r2SCAN+rVV10 with HSE06 band edges gives a vacancy on the arsenic sublattice in BaCaMgAsP in Cmc21, No. 36 (remark: further charges may be stable) a (2+/+) double donor level above the valence band of 0.49 eV, a (2+/+) double donor level below the conduction band of 0.83 eV, a (+/0) donor level above the valence band of 1.29 eV and a donor ionization energy (+/0) of 0.02 eV.

r2SCAN with HSE06 band edges gives a vacancy on the palladium sublattice in palladium diphosphide (PdP2) in C2/c, No. 15 (remark: further charges may be stable) an acceptor ionization energy (0/−) of 0.15 eV, a (0/−) acceptor level below the conduction band of 0.85 eV, a (−/2−) double acceptor level above the valence band of 0.47 eV and a (−/2−) double acceptor level below the conduction band of 0.53 eV.

r2SCAN+rVV10 with HSE06 band edges gives tellurium substituting for antimony in Rb2Sb2Se3S in P1, No. 1 (site 1a at 0.57 0.44 0.99) a (+/−) transition level above the valence band of 0.96 eV and a (+/−) transition level below the conduction band of 1.19 eV.

r2SCAN with HSE06 band edges predicts that magnesium substituting for yttrium in gamma-yttrium disilicate (remark: further charges may be stable) has an acceptor ionization energy (0/−) of 1.70 eV and a (0/−) acceptor level below the conduction band of 5.03 eV.